DFT results

With rVV10, we obtain for trigonal S2 Te2 W1 Zr1 (P3m1, No. 156) (at the lattice parameters of TiWS₂Te₂) (remark: without LO-TO splitting) a highest optical phonon frequency at Γ of 372 1/cm.
With r2SCAN meta-GGA, we obtain for BeCd3S2Se2 (R3m) (remark: without LO-TO splitting) a highest optical phonon frequency at Γ of 592 1/cm.
With HSE06 hybrid DFT, we obtain for tetragonal Mo5 Ta1 V2 (I4/mmm, No. 139) (remark: doubtful: it includes the strain energy of another functional's geometry) a formation energy of -0.12 eV atom⁻¹.
Calculations on tetragonal Al1 Hg3 La1 (I4mm, No. 107) (+1% biaxial strain parallel to (001)) with r2SCAN meta-GGA yield a volume per atom of 24.4 A^3/atom.
With r2SCAN meta-GGA, we obtain for tetragonal Nb2 Pt3 Ta1 (P4/mmm, No. 123) a volume per atom of 16.1 A^3/atom.
Calculations on tetragonal Ba1 Cu2 O2 (I4₁/amd, No. 141) (strained +1.5% in shear between [100] and [001]) with r2SCAN meta-GGA yield a lowest ω_opt(Γ) (< 0 if imaginary) of 49.94 1/cm.
Calculations on triclinic As1 Cd1 Ge2 Mg1 P3 (P1, No. 1) with GLLB-SC yield a direction-averaged hole mass m_h (harmonic mean) of 0.272 mₑ.
With SevenNet-l3i5 (machine-learned potential), we obtain for cubic Al1 Ge1 Ni1 (F-43m, No. 216) (+2.4% uniaxial deformation along [110]) a strain energy E_s of 2.354 meV per atom and a uniaxial tensile stress (negative in compression) of 2.209 GPa.
With DFT (PBEsol), we obtain for rhombohedral As3 In7 P2 Sb2 (R3m, No. 160) (uniaxial [1-100] strain of -2.25%, laterally clamped) a lowest ω_opt(Γ) (< 0 if imaginary) of 21.21 1/cm.
With DFT-LDA, we obtain for cubic C1 Cu2 Ni6 (Fm-3m, No. 225) a mean density of states in a window of roughly ±0.2 eV centred on E_F of 0.967 states/eV per atom.
Calculations on In3Al2P2As3 (R3m) (-0.5% biaxial strain in the (0001) plane) with DFT (PBEsol) (remark: without LO-TO splitting) yield a highest optical phonon frequency at Γ of 428 1/cm.
Calculations on monoclinic Al4 Cd1 O7 (C2/c, No. 15) with HSE06 hybrid DFT yield a calculated energy gap of 4.91 eV.
With HSE06 hybrid DFT, we obtain for Y2SnSe (R-3m) a calculated energy gap of 0.00 eV.
Calculations on antiperovskite Mn3PtN (Pm-3m) with HSE06 hybrid DFT (remark: not the ground state) yield a lowest ω_opt(Γ) (< 0 if imaginary) of 114.1 1/cm.
With PBEsol+D3(BJ), we obtain for tetragonal Al1 Ca1 Sr2 (P4mm, No. 99) a volume per atom of 35.7 A^3/atom.
With DFT (PBEsol), we obtain for monoclinic Mg2 Nb1 O6 Sc1 (C2/m, No. 12) (remark: doubtful) a CBM effective mass of 0.87 mₑ.
Calculations on triclinic B2 O3 S3 Sn1 Zr1 (P1, No. 1) with MACE-MPA-0 (machine-learned potential) yield a formation energy of -1.62 eV atom⁻¹.
With HSE06 hybrid DFT, we obtain for HfV2WN4 (Pmm2) (on the lattice of HfNb2WN4) a mean density of states in a window of roughly ±0.2 eV centred on E_F of 0.160 states/eV per atom.
With r2SCAN meta-GGA, we obtain for tetragonal Cu2 Mo1 Rh1 (P4/mmm, No. 123) (at the lattice parameters of TiRhCu₂) a calculated energy gap of 0.00 eV.
With HSE06 hybrid DFT, we obtain for tetragonal Sc2 Se3 Te1 (P-4m2, No. 115) (at the lattice parameters of Y₂TeSe₃) a calculated energy gap of 0.00 eV.
Calculations on tetragonal Co1 Ga1 Sr1 (P4/nmm, No. 129) with r2SCAN meta-GGA yield a volume per atom of 23.2 A^3/atom.
Calculations on tetragonal Al1 Nb1 Pd2 (P4/mmm, No. 123) (under 8 GPa) with r2SCAN meta-GGA yield a (V − V_0)/V_0 of -3.793 %.
Calculations on TiSiO4 (I-4) with DFT-LDA yield a formation energy of -3.18 eV atom⁻¹.
Calculations on rhombohedral S1 Se2 Te2 Zn5 (R3m, No. 160) with DFT (PBEsol) yield a calculated energy gap of 0.41 eV.
Calculations on anatase-type ZrO₂ with SevenNet-l3i5 (machine-learned potential) yield a maximum zone-centre phonon frequency ω_max of the modelled cell of 769.5 1/cm.
With r2SCAN meta-GGA, we obtain for trigonal Ge2 O6 Sn1 (P-31m, No. 162) (remark: doubtful) a direction-averaged hole mass m_h (harmonic mean) of 2.435 mₑ.
With r2SCAN meta-GGA, we obtain for hexagonal Au3 Ga2 Sr1 (P6/mmm, No. 191) a calculated energy gap of 0.00 eV.
With DFT (PBEsol), we obtain for tetragonal Hf1 P2 V3 (I4mm, No. 107) ((110) plane strained biaxially by +1.5%, remaining dimensions unchanged) a mean density of states in a window of roughly ±0.2 eV centred on E_F of 0.836 states/eV per atom, a strain energy E_s of 9.615 meV per atom and an avg. in-plane stress (+ = tension) of 7.165 GPa.
Calculations on tetragonal Co3 Fe2 Mn1 (P4/mmm, No. 123) ((110) plane strained biaxially by +2.4%, remaining dimensions unchanged) with DFT (PBEsol) yield a calculated energy gap of 0.00 eV.
Calculations on monoclinic Ag1 Hg2 In1 S1 Se3 (Cm, No. 8) with HSE06 hybrid DFT yield a volume per atom of 28.0 A^3/atom.
Calculations on tetragonal O1 Pb1 (I4/m, No. 87) (strained +2.4% in shear between [100] and [001]) with r2SCAN+rVV10 (remark: without LO-TO splitting) yield a highest optical phonon frequency at Γ of 531 1/cm.
Calculations on tetragonal Al8 Rh1 Ti2 (P4/mmm, No. 123) with r2SCAN meta-GGA yield a formation energy of -0.53 eV atom⁻¹.